DFT results

Calculations on Li2CrO4 (R-3) with r2SCAN+U yield a density of 2.47 g/cm³ and an energy above competing phases of -95 meV/atom. Measurements on it find a density of 2.426 g/cm³ (phenacite structure).